The (100) surface of In3AsSb2 (I-4m2) (4.5 Å film) was studied in LDA (remark: doubtful: it includes the strain energy of another functional's geometry), where its surface energy equals 0.5 J/m².
Within GGA-PBE, the (010) facet of monoclinic GeSiN₂O (Cc) (8.5 Å thick) is found to have a surface energy of 1.7 J/m².